Calculated properties

crystal; symmetry; theory; electron band mass [m_e]
CoTcO4Cl; P-1; r2SCAN+U+rVV10; 7.10
Na₃AlB₄O₉; P2₁/m, No. 11; r2SCAN; 0.58
Ag₂MgMn₂O₆; R3̄, No. 148; r2SCAN+U; 1.80
C₇H₁₁N₃O₄; P2₁, No. 4; r2SCAN+rVV10; 14.00
Te₂BrCl; C2/m, No. 12; r2SCAN+rVV10; 0.34
CsAuS2; P4/mbm; r2SCAN+rVV10; 0.65
SrMg₃(CO₃)₄; R32, No. 155; r2SCAN; 1.80
pyrochlore Lu₂V₂O₇; -; r2SCAN+U; 0.60
PbInI2Cl; Cmcm; r2SCAN+rVV10; 0.46
Na2CaPuBr8; P2/m; r2SCAN+rVV10; 9.70
RaEuHfSnO₆; F4̄3m, No. 216; r2SCAN; 0.34
SrGa₂TiO₆; C2/c, No. 15; r2SCAN; 1.70
YAlCO; R3̄m, No. 166; r2SCAN; 0.43
K₄RuH₆; R3̄c, No. 167; r2SCAN; 0.57
K₂RaSnTe₄; I4̄2m, No. 121; r2SCAN+rVV10; 0.41
C₁₀H₆N₂O₄S; P1̄, No. 2; r2SCAN+rVV10; 3.00
AgSnTeO₆; C2/c, No. 15; r2SCAN; 3.20
Lu₂PuO₆; Immm, No. 71; r2SCAN; 11.00
Tl2Al2O(PO4)2; P-1; r2SCAN; 1.40
praseodymium bromide; P6₃/m, No. 176; r2SCAN+rVV10; 1.30
CsYMgCl₆; P312, No. 149; r2SCAN+rVV10; 4.00
C₃H₁₂N₁₂O₂; P1̄, No. 2; r2SCAN+rVV10; 10.00
PbCdMn2Br8; P2/m; r2SCAN+U+rVV10; 0.81
RbKAs₂S₄; C2, No. 5; r2SCAN+rVV10; 0.68
UHBr₆; P1̄, No. 2; r2SCAN+rVV10; 26.00
Sr4Fe2WMoO12; P-1; r2SCAN+U; 1.70
V2Br3Cl; C2/m; r2SCAN+U+rVV10; 2.80
C₁₈H₁₄O₄; P1̄, No. 2; r2SCAN+rVV10; 4.50
Cs₂Pm₂HfTe₆; C2/m, No. 12; r2SCAN+rVV10; 0.61
KV(SO₄)₂; C2/m, No. 12; r2SCAN+U; 13.00
CsAcO₂; P6₃/mmc, No. 194; r2SCAN; 0.59
CsNpSnSe₃; P2₁/m, No. 11; r2SCAN+rVV10; 0.44